Ag(111) (clean surface), ordered monolayer of the amine C4H11N (R-NH2 → RNH2*, R = butyl), 4.63 molecules/nm², 1 per cell / rev-vdW-DF2 (remark: this kind of calculation missed its lab check) / monolayer thickness d between the uppermost atoms of the uncoated substrate and of the molecules, neglecting H: 6.8 Å
otherwise uncovered germanium (001) surface with 2×1 periodicity, reaction Si2H5* → SiH(SiH3)* + H* (decomposition of an adsorbed fragment; the group's H moves to a surface Ge atom that is bonded to its site, and its Si atom bonds to a surface Ge atom that is bonded to its site) at neighbouring atoms of two dimers in one row (Ge-Si2H5 and Ge-H), cell cross-section 2.56 nm² parallel to the surface / RPBE//r2SCAN+rVV10 (remark: not checked against measurements; a state with two lone dangling bonds may have a lower, spin-polarized form) / reaction energy: 0.26 eV
vitreous TiSi₂O₆, one He atom, most stable site in a single supercell, center 2.98 Å from the nearest unperturbed host atom, shortest guest–host distance d(He–O) = 2.98 Å / PBE0-D3(BJ) on r2SCAN+rVV10 geometries (remark: not checked against measurements; a learned potential made the glass) / dissolution energy (referenced to the free gas, negative if favorable): -0.06 eV
TaI₅(a) → TaI₄(a) + I(a) on Al-terminated Al₃Ta(110) predosed to a coverage of 17.2 H atoms/nm², 1.4 nm² of surface per periodic cell / harmonic transition-state theory on optB88-vdW//rev-vdW-DF2 (remark: the same calculation in rev-vdW-DF2 missed its lab check on clean surfaces' barriers; the surface itself rearranges; the search may have missed a lower arrangement of the layer; may include a further rebuilding of the surface; any barrier to entering the layer is left out; may be too fast, as any rise to the separated fragments isn't counted) / decadic logarithm of the reactive sticking coefficient at 300 °C in the absence of blocking by the layer: 0.0
Pt_6/CH₃–Si(111) (one CH₃ on each top-layer Si atom), lowest-energy structure found, unreacted with the surface / rev-vdW-DF2 (remark: the same calculation in r2SCAN+rVV10 missed its lab check; includes a change of depth between the clusters; a larger cell may hold a lower, longer shape; rests on an intact structure that is metastable against reacting with the surface) / fragmentation energy into adsorbed clusters of 3 and 3 atoms: 1.65 eV
amorphous indium zinc oxide with an atomic In:Zn ratio of 2:1, O atom (bonded to 3 In and 1 Zn; 3.46 Å from the defect) at an O vacancy holding two H (charge +2; as one H on metal and a hydroxyl; the missing O was bonded to 4 In; nearest metals In at 2.1 Å, In at 2.3 Å, In at 2.3 Å, In at 2.7 Å and Zn at 3.7 Å) / r2SCAN (remark: not checked against measurements; a learned potential made the glass; without the cell's charged background, about 0.2 eV higher per unit of positive charge; with the core hole its sign may differ) / initial-state contribution to the O 1s binding energy shift from the average over O atoms in the defect-free film: -0.18 eV / initial-state ΔBE(O 1s) vs. the same atom without the defect: -0.01 eV
Ru(0001) surface, no adsorbates or surface termination groups, reaction CoCp2 → Co(C5H5)* + C5H5* (dissociative adsorption), cell cross-section 1.01 nm² parallel to the surface / rev-vdW-DF2//r2SCAN+rVV10 (remark: r2SCAN+rVV10 missed its lab check on barriers; a lower path may exist; its electronic state is in doubt; the saddle may be that of another motion) / ΔE‡_rev: 2.90 eV
displacement of 3 H₂O from [CuBr(H₂O)₃] by Br⁻ to yield [CuBr₂]⁻ in water / ωB97M-V/SMD//B3LYP-D4 with 12 explicit outer waters (remark: this method missed its lab check; the method's mean absolute error on like measurements is 2.5 log units) / log10 of the stability constant at 25 °C: 2.3 / standard molar Gibbs energy of reaction at 25 °C: -13.3 kJ mol⁻¹
a shorted capacitor of polar (Pca21) Hf0.5Zr0.5O2 (001) between V-ended VN(111) electrodes, 8 cation planes thick, ordered alloy, rock-salt VN strained to fit the film, abrupt single-domain model, polarization counted from cubic fluorite, polarized from bottom to top, with one O moved from the film's outermost layer into the electrode at the bottom interface, one per 79 Å², neutral cell / LDA on r2SCAN+rVV10 geometries (remark: the same calculation in r2SCAN+rVV10 missed its lab check; an electrode reconstructed; the defect may be spread over several sites) / O transfer energy from the film into the electrode: 1.07 eV
BAs (F-43m) with a substitutional germanium concentration of 1.1×10²¹ cm⁻³ (3.12% of the boron sublattice), neutral dopants arranged periodically, fixed undoped r2SCAN cell, without spin-orbit interaction / LAK on r2SCAN geometries (remark: not checked against measurements) / free-electron count per dopant: 1
vitreous Zr₂Al₂O₇, one Kr atom, at the transition state in the bottleneck of one simulation cell, centered 1.01 Å from the nearest atom of the unperturbed glass, shortest contact Kr···O 2.64 Å / r2SCAN+rVV10 (remark: a learned potential made the glass; bonds of the glass change; the gas only turns or shifts at the saddle; the barrier is only a lower bound for its path; a lower path may be missing) / maximum guest harmonic frequency in the frozen-host approximation: 190 1/cm / 2nd highest harmonic vibrational wavenumber of the guest in the rigid glass: 180 1/cm
reaction Si3H8* → SiH3SiH2* + SiH3* on Ni-terminated δ-Ni2Si(100) (axes b < a < c) precovered with 2.9 PF3 per nm², 1.05 nm² of surface per periodic cell / rev-vdW-DF2 (remark: not checked against measurements; the layer rearranges into a higher form than its reference, and a lower one may exist; an adsorbate has partly split; it may split as it lands) / reaction energy E_rxn, non-interacting separate adsorbates: -1.17 eV